Computed values

Formula	Space group	Case	Theory	Remark	Energy of formation [eV]
tetragonal Fe2ZnAl	#123	neutral zinc-on-aluminum antisite, 32-atom cell, chemical potentials of the pure elements	HSE06	doubtful: it includes the strain energy of another functional's geometry	0.4
cubic RhCu7	#225	neutral carbon interstitial defect, supercell of 32 atoms, under rhodium-rich conditions	LAK	doubtful: it includes the strain energy of another functional's geometry	2.3
InGa6P7	R3m	neutral Ga vacancy (site 5 of 6), 42-atom cell, from the pure elements	r2SCAN	-	4.7
orthorhombic Rb2Mn3Se4	#72	neutral rubidium interstitial, 36-atom cell, chemical potentials of the pure elements	HSE06	not the ground state; doubtful: it includes the strain energy of another functional's geometry	1.9